First-principles data

1. Sc2Zr4In3C3 (C2/c): r2SCAN bare plasma frequency ω_pl 3.53 eV, √⟨v_F²⟩ 4.34 ×10⁵ m/s, product of electrical resistivity ρ and carrier mean free path λ 18.7 ×10⁻¹⁶ Ω m², minimum plasma energy ħω_p 1.41 eV, highest plasma frequency ω_p in any direction 4.23 eV, ρλ along the most favorable axis 13.4 ×10⁻¹⁶ Ω m²
2. RhAg₂Zn₅ (I4/mmm, No. 139): r2SCAN bare plasma frequency ω_pl 6.41 eV, √⟨v_F²⟩ 9.34 ×10⁵ m/s, product of electrical resistivity ρ and carrier mean free path λ 11.5 ×10⁻¹⁶ Ω m², minimum plasma energy ħω_p 4.96 eV, highest plasma frequency ω_p in any direction 7.02 eV, ρλ along the most favorable axis 9.71 ×10⁻¹⁶ Ω m²
3. Sc₄SiTe₂Se (P2/m, No. 10): r2SCAN bare plasma frequency ω_pl 3.32 eV, √⟨v_F²⟩ 4.52 ×10⁵ m/s, product of electrical resistivity ρ and carrier mean free path λ 21.1 ×10⁻¹⁶ Ω m², minimum plasma energy ħω_p 2.47 eV, highest plasma frequency ω_p in any direction 3.68 eV, ρλ along the most favorable axis 17.1 ×10⁻¹⁶ Ω m²
4. Y₂Ir₂In (C2/c, No. 15): r2SCAN bare plasma frequency ω_pl 2.67 eV, √⟨v_F²⟩ 2.82 ×10⁵ m/s, product of electrical resistivity ρ and carrier mean free path λ 21.3 ×10⁻¹⁶ Ω m², minimum plasma energy ħω_p 2.22 eV, highest plasma frequency ω_p in any direction 3.15 eV, ρλ along the most favorable axis 17.0 ×10⁻¹⁶ Ω m²
5. Zr₂Co₃Ga₅ (Ibam, No. 72): r2SCAN bare plasma frequency ω_pl 1.92 eV, √⟨v_F²⟩ 2.71 ×10⁵ m/s, product of electrical resistivity ρ and carrier mean free path λ 39.1 ×10⁻¹⁶ Ω m², minimum plasma energy ħω_p 1.77 eV, highest plasma frequency ω_p in any direction 2.11 eV, ρλ along the most favorable axis 31.0 ×10⁻¹⁶ Ω m²
6. Na₂CuZnF₈ (Cmmm, No. 65): r2SCAN bare plasma frequency ω_pl 0.84 eV, √⟨v_F²⟩ 0.90 ×10⁵ m/s, product of electrical resistivity ρ and carrier mean free path λ 65.7 ×10⁻¹⁶ Ω m², minimum plasma energy ħω_p 0.37 eV, highest plasma frequency ω_p in any direction 1.19 eV, ρλ along the most favorable axis 33.8 ×10⁻¹⁶ Ω m²
7. Pd₁₄SbAs (Amm2, No. 38): r2SCAN bare plasma frequency ω_pl 3.29 eV, √⟨v_F²⟩ 2.72 ×10⁵ m/s, product of electrical resistivity ρ and carrier mean free path λ 14.1 ×10⁻¹⁶ Ω m², minimum plasma energy ħω_p 3.14 eV, highest plasma frequency ω_p in any direction 3.46 eV, ρλ along the most favorable axis 13.2 ×10⁻¹⁶ Ω m²
8. Pd2AuGa (Fmmm): r2SCAN bare plasma frequency ω_pl 2.96 eV, √⟨v_F²⟩ 6.09 ×10⁵ m/s, product of electrical resistivity ρ and carrier mean free path λ 35.8 ×10⁻¹⁶ Ω m², minimum plasma energy ħω_p 2.46 eV, highest plasma frequency ω_p in any direction 3.19 eV, ρλ along the most favorable axis 30.3 ×10⁻¹⁶ Ω m²
9. Zn2Al3 (C2/m): r2SCAN bare plasma frequency ω_pl 9.19 eV, √⟨v_F²⟩ 12.1 ×10⁵ m/s, product of electrical resistivity ρ and carrier mean free path λ 7.61 ×10⁻¹⁶ Ω m², minimum plasma energy ħω_p 8.36 eV, highest plasma frequency ω_p in any direction 10.24 eV, ρλ along the most favorable axis 6.51 ×10⁻¹⁶ Ω m²
10. FeCo4Ga (C2/m): r2SCAN bare plasma frequency ω_pl 5.87 eV, √⟨v_F²⟩ 4.67 ×10⁵ m/s, product of electrical resistivity ρ and carrier mean free path λ 9.95 ×10⁻¹⁶ Ω m², minimum plasma energy ħω_p 5.69 eV, highest plasma frequency ω_p in any direction 6.01 eV, ρλ along the most favorable axis 8.45 ×10⁻¹⁶ Ω m²
11. Sc₂MgPd₄Ga (P4/mmm, No. 123): r2SCAN bare plasma frequency ω_pl 5.70 eV, √⟨v_F²⟩ 6.31 ×10⁵ m/s, product of electrical resistivity ρ and carrier mean free path λ 9.90 ×10⁻¹⁶ Ω m², minimum plasma energy ħω_p 5.61 eV, highest plasma frequency ω_p in any direction 5.74 eV, ρλ along the most favorable axis 9.86 ×10⁻¹⁶ Ω m²
12. Mg₂In₃Sn (Fmmm, No. 69): r2SCAN bare plasma frequency ω_pl 6.48 eV, √⟨v_F²⟩ 10.5 ×10⁵ m/s, product of electrical resistivity ρ and carrier mean free path λ 13.2 ×10⁻¹⁶ Ω m², minimum plasma energy ħω_p 5.47 eV, highest plasma frequency ω_p in any direction 7.53 eV, ρλ along the most favorable axis 10.3 ×10⁻¹⁶ Ω m²